Task: estimate the DD-PBE0 on HSE06 geometries result for the complex formed by a fluorine dopant on an oxygen site and a vacancy on the oxygen sublattice in ordered Hf₀.₅Zr₀.₅O₂ in Pc (polar orthorhombic phase, Hf and Zr in alternate (001) planes, charge 0, spin 1/2, on the O site with 2 Hf and 1 Zr at a mean 2.11 Å and the O site with 2 Hf and 2 Zr at a mean 2.19 Å, about C1 symmetry, nucleus: Zr with 6 O at 2.05 to 2.27 Å, 3.53 Å from the atom with the most spin) (remark: hardly checked against measurements for such a metal; much of the isotropic part may be the PAW potential's error; the isotropic part is numerically unsure by about 3 MHz; the orbital term is left out, and may be large; the isotropic part lacks core polarization).
Answer: isotropic hyperfine parameter a for zirconium-91 -17.2 MHz

Task: estimate the PBEsol on HSE06 geometries result for interstitial C in monoclinic ZrO2 in P21/c (charge +3, spin 1/2, about C1 symmetry, nucleus: Zr with 7 O at 2.02 to 2.37 Å, 4.56 Å from the atom with the most spin) (remark: this charge is never the stable one; the isotropic part is numerically unsure by about 3 MHz; the isotropic part lacks core polarization).
Answer: isotropic hyperfine parameter a for zirconium-91 -9.37 MHz

Q: What does hybrid DFT (HSE06) give for a vacancy on the zirconium sublattice in zircon-type ZrSiO₄ (charge -3, spin 1/2, about Cs symmetry, nucleus: Zr with 8 O at 2.13 to 2.28 Å, 4.59 Å from the atom with the most spin) (remark: this charge is never the stable one; the state is in doubt; the isotropic part is numerically unsure by about 3 MHz; the isotropic part lacks core polarization)?
A: The isotropic hyperfine parameter a for zirconium-91 is 0.90 MHz.